Computed values

formula & space group & case & functional & volume per atom [A^3/atom] \\
\hline
Fe2MnNiB4 & Pm & 1 + 1 superlattice & DFT-PBEsol & 8 \\
LaYO$_3$ & P3m1, No. 156 & - & MACE-MPA-0 (machine-learned potential) & 15 \\